crystal  symmetry  case  functional  remark  CQ(²⁵Mg) [MHz]  local spin population from Voronoi analysis [electrons]
magnesium oxide MgO  Fm-3m  Ga(Mg)-Na(Mg) associate, charge -1, spin 1/2, about C2v symmetry, nucleus: Mg with 6 O at 2.05 to 2.11 Å, 4.24 Å from the atom with the most spin, mean of 2 alike  PBEsol on HSE06 geometries  this charge is never the stable one  -1.71  0.010